Simulation summary

r2SCAN+rVV10//rev-vdW-DF2 gives the loss of one H atom from adsorbed CH₃NH₂ to the Mo(111) surface, leaving CH₂NH₂* and H* (remark: the same calculation in rev-vdW-DF2 missed its lab check) a reaction barrier measured from the adsorbed reactant of 0.80 eV and an apparent activation energy relative to the gas-phase reactant of -0.58 eV.

rev-vdW-DF2 predicts that Ru(0001): cyclo[CH(CH₂CH₃)CH₂CH₂CH₂CH₂CH₂]* → cyclo[C(CH₂CH₃)CH₂CH₂CH₂CH₂CH₂]* + H* (remark: this method missed its lab check) has a reaction barrier measured from the adsorbed reactant of 0.93 eV and an apparent activation energy relative to the gas-phase reactant of 0.01 eV.

optB88-vdW//rev-vdW-DF2 predicts that the step with initial state cyclo[C(C)CCHCHCH]* and final state CCHCHCHCC* on Ir (211) (remark: the same calculation in rev-vdW-DF2 missed its lab check) has a reaction barrier measured from the adsorbed reactant of 1.37 eV.

RPBE//rev-vdW-DF2 gives the reaction SiCl3OH* → SiCl3* + OH* on Ru/Si-terminated CsCl-type RuSi(110) (remark: DFT didn't follow the whole path; the reactant is unbound in this method, so this means little) a reaction barrier measured from the adsorbed reactant of 0.97 eV.